Computed values

At the DFT (PBEsol) level, Mg2Ti3AlS8 [R-3m] shows a density of states N(E) averaged over approximately E$_F$ ± 0.4 eV of 0.560 states/eV per atom, a spin polarization P close to the Fermi level of 23.84 % and a largest on-site spin moment of 0.385 μB. At the MACE-MPA-0 (machine-learned potential) level, CaLa$_2$Pt$_2$ [P4/mbm, no. 127] shows a V/N of 27 Å³/atom. At the HISS level, Fe4Pd2Pt3 [Fmm2] (remark: doubtful: the cells may be in different spin or electronic states, so their differences needn't come from the stated change) shows a density of states N(E) averaged over approximately E$_F$ ± 0.4 eV of 0.287 states/eV per atom and a spin polarization P close to the Fermi level of -13.54 %. According to DFT (PBEsol), Ti$_3$MoN$_2$ [C2/m, no. 12] has a softest optical mode frequency at q = 0 (negative if unstable) of 102.8 1/cm. At the DFT (LDA) level, CsReF6 [R-3] shows a largest on-site spin moment of 1.480 μB. According to hybrid DFT (HSE06), a (110)-oriented HfNb$_2$CN$_2$ surface [I4mm, no. 107] (t$_{film}$ = 8.9 Å) (remark: doubtful: it includes the strain energy of another functional's geometry) has a specific surface energy of 1.5 J/m². According to hybrid DFT (HSE06), CsLiSnCl$_6$ [P312, no. 149] has an a of 6.595 Å, a lattice parameter c of 7.818 Å, a ρ$_{calc}$ of 2.657 g/cm^3, a nearest-neighbor distance averaged over all atoms of 2.580 Å and a min. internuclear distance of 2.447 Å. According to mBEEF, a (110)-oriented Y$_2$CuGa surface [P4/mmm, no. 123] (t$_{film}$ = 9.7 Å) has a density of states N(E) averaged over approximately E$_F$ ± 0.2 eV of 0.725 states/eV per atom.